Simulation summary

According to r2SCAN with semicore states, an In atom (bonded to 6 O at 2.08 to 2.50 Å) in In-Ga-Zn oxide (amorphous, 3:2:1 metal atomic ratio) (defect-free, melt-quenched sample 6) (remark: such values missed their lab check, which had only other elements; a learned potential made the glass) has a C_Q(¹¹⁵In) of 267 MHz. At the optB86b-vdW on r2SCAN geometries level, vacancy-assisted Co migration in ruthenium monosilicide (RuSi) [Pm3̄m, #221] (Si-site substitutional–vacancy pair, vacancy also on the Si site) (remark: not checked against measurements; a structure wasn't relaxed in its final electronic state; may not be converged with the cell's size) shows a vacancy–solute binding energy, positive for attraction of 0.10 eV. At the PBEsol ΔSCF on r2SCAN+rVV10 geometries level, a Ti atom (in Br3Ti; bonded to 3 Br, and to 2 O of the surface) of the adsorbed product of the step O-H* + TiBr4 → O-TiBr3* + HBr on (001)-oriented anatase TiO₂ after surface hydroxylation (4.7 × 10¹⁴ terminal OH groups/cm²) (surface coverage 0.78 nm⁻²) (remark: its lab check passed, but had no case like this; the real surface's full reconstruction is left out; its calibration, in a metal, may not carry over; the product may have lower forms; less sure for a transition metal in a compound) shows a Ti 2p3/2 BE (vs. E_vac of the adsorbate-free surface, one-point calibration to experiment) of 462.60 eV. At the PBEsol on HSE06 geometries level, Sc(Mg)-Al(Mg) in magnesium oxide (MgO) [Fm3̄m, #225] (charge +1, spin 1/2, about C2v symmetry, nucleus: Mg with 6 O at 2.08 to 2.35 Å, 2.99 Å from the atom with the most spin, mean of 2 alike) (remark: the isotropic part lacks core polarization) shows an A_iso(²⁵Mg) of -9.70 MHz and a ²⁵Mg axial hyperfine parameter b (A∥ = a + 2b) of -0.33 MHz. According to r²SCAN, the 12 O atoms (those within 4 Å of the defect) at an O vacancy (charge +2; the missing O was bonded to 1 Ga and 3 Zn; nearest metals Zn at 2.2 Å, Ga at 2.2 Å, Zn at 2.2 Å, Zn at 2.6 Å and Ga at 3.2 Å) in In-Ga-Zn oxide (amorphous, 2:1:3 metal atomic ratio) (remark: not checked against measurements; a learned potential made the glass; includes a lasting rearrangement of the glass; without the cell's charged background, about 0.2 eV higher per unit of positive charge) has an average initial-state O 1s core-level binding energy shift relative to the same atoms in the defect-free structure of 0.19 eV. According to r²SCAN, F-43m AlSb with [Zn_Al] = 1.1×10²¹ cm⁻³ (6.25% of Al sites) (periodically repeated neutral impurity, at the pure host's r2SCAN+rVV10 lattice constants, SOC not included) (remark: not checked against measurements) has a free-hole-to-acceptor ratio p/NA of 1. According to HSE, Zn on Y's site in cubic Y2O3 [Ia-3] (on the Y site with 6 O neighbours at a mean 2.28 Å, net spin 3 μB at charge +2 and 2 μB at charge +1, in a metastable form at charge +1) (remark: the same atoms are lower as another defect; the spin is unsure; the host itself traps this carrier about as well) has a double donor level (2+/+) above Ev of 0.48 eV and a double donor level (2+/+) below Ec of 5.18 eV. According to r2SCAN + transition-state theory with a kT/h prefactor, an N vacancy near the interface of HfO2 on GaN(0001) (0.9 Å into the GaN from interface 2, the N face, (000-1), of GaN against HfO2, total charge +2, reaction: H in the N vacancy → the vacancy + H on a nearby anion) (remark: one path at one site in one model; the products have a lower arrangement; not checked against measurements) has a log10(k_rev/s⁻¹) with zero-point energy correction at 125 °C of 1.7 and a log10(k_rev/s⁻¹) with zero-point energy correction at 400 °C of 6.5. At the r²SCAN level, an O atom (bonded to 2 Ga; 3.30 Å from the defect) at an O vacancy holding one H (charge -1; as H on metal; the missing O was bonded to 2 In, 1 Ga and 1 Zn; nearest metals In at 1.7 Å, Zn at 2.2 Å, Ga at 2.3 Å, In at 3.1 Å and Ga at 3.4 Å) in amorphous In-Ga-Zn oxide (In:Ga:Zn = 2:3:1) (remark: such values missed their lab check; a learned potential made the glass; it may ionize in a larger cell; metals trap two of the electrons, and in HSE06 such forms are almost never as stable as charge +1) shows an electric quadrupole coupling constant C_Q of the O-17 nucleus of -5.29 MHz and an asymmetry parameter of the nuclear quadrupole interaction of 0.52. At the G0W0@ωB97X-D3(BJ)//ωB97X-D3(BJ) level, gaseous SnO(OH) (name: hydroxooxotin) (remark: not checked against measurements) shows a binding energy of occupied level 7 counted down from the HOMO, degenerate levels counted once of 12.4 eV, a binding energy of occupied level 8 counted down from the HOMO, degenerate levels counted once of 14.0 eV, a binding energy of occupied level 9 counted down from the HOMO, degenerate levels counted once of 14.4 eV, a binding energy of occupied level 10 counted down from the HOMO, degenerate levels counted once of 14.7 eV, a binding energy of occupied level 11 counted down from the HOMO, degenerate levels counted once of 17.1 eV and a binding energy of occupied level 12 counted down from the HOMO, degenerate levels counted once of 27.3 eV. According to GGA-PBEsol, an isolated Hf adatom at the A-type step (square microfacet) of Cu(111) (remark: the same calculation in r2SCAN+rVV10 missed its lab check on barriers; the adatom is metastable, as it's lower once it enters or rearranges the surface) has a terrace migration energy for hopping, upper terrace of 0.062 eV, an activation energy for adatom hopping along the foot of the step of 0.261 eV, a barrier for adatom descent by rolling over the step edge, from the upper-edge site of 1.098 eV, an additional step-edge barrier for hopping down, taken as descent saddle energy minus terrace saddle energy of 1.163 eV, an Ea for step descent by exchange (initial state at the upper step edge) of 0.020 eV and an Ehrlich–Schwoebel barrier for exchange (step-descent saddle energy minus terrace saddle energy) of 0.085 eV. At the rev-vdW-DF2 level, the surface reaction SiH₄* → SiH₃* + H* over Ir(111) in the presence of 1.9 adsorbed acac groups per nm² (1.61 nm² cell, acac: acetylacetonate) (remark: this method missed its lab check on clean surfaces' barriers; the path may rise further; any barrier to entering the layer is left out; only an estimate, as no saddle converged) shows an Ea,app (from the gas-phase reactant) of 0.03 eV. According to rev-vdW-DF2, the band of the antisymmetric N-C stretch of CH3 bonded to N (mixed with the rock of CH3 bonded to N; the higher in wavenumber of 2 such; one mode per cell) at the reacting site after the step SiMe3* → SiMe2* + Me* (earlier: SiMe3(NMe2) dissociates at its bond to NMe2) on bare Al(111) surface (1.1 nm² surface cell) (remark: not checked against measurements; the product may have lower forms) has an IR intensity per cell with the field normal to the surface of 0.0 km/mol. At the LDA on r2SCAN+rVV10 geometries level, the Pt(111)/wz-AlN(0001)/Pt(111) heterostructure under short-circuit conditions (8 cation planes thick, fcc Pt strained to fit the film, abrupt single-domain model, with 1/3 N removed for each outermost cation at its top interface, polarized away from the top interface) (remark: the same calculation in HSE06 missed its lab check; an electrode reconstructed) shows a Schottky barrier for electrons ΦBn (P away from the contact) of 2.52 eV, an electron SBH at the interface on the head side of the polarization vector of 2.99 eV, a hole barrier Φh at the interface with negative bound polarization charge of 1.81 eV and a depth of the valence-band maximum below the electrode Fermi level (P toward the interface) of 1.34 eV. At the GGA-PBEsol level, the band of the skeletal bend at C bonded to Co, O and three Rh (mixed with the antisymmetric Co-C stretch of CH bonded to two C and Co; antisymmetric Rh-C stretch of C bonded to Co, O and three Rh; one mode per cell) at the reacting site after the step CoCp(CO)2 → Co(C5H5)(CO)* + CO* on bare Rh(111) surface (1.0 nm² surface cell) (remark: such values missed their lab check in r2SCAN+rVV10; the product may have lower forms) shows a harmonic vibrational wavenumber ν̃ of 372 1/cm. According to r2SCAN+rVV10, the removal of one surface atom as GaF(g) on clean GaAs(110) surface after uptake of 13.3 F atoms/nm² (1.35 nm² supercell) (remark: not checked against measurements; a rebuilt layer, which a real surface needn't reach; an upper bound) has an E_removal (easiest site found, any ligands from the surface) of 4.68 eV.